compound & space group & theory & result \\
\hline
HfAsTe & Immm & r²SCAN & CIE L* 70; a* (CIELAB colour) -1; b* 3; CIELAB chroma C* 3 \\
Bi2Cu2ZrO4Se2 & I4/mmm & r²SCAN & shortest Zr–O bond length 2.26 Å; shortest Bi–O bond length 2.30 Å; shortest Cu–Se bond length 2.49 Å \\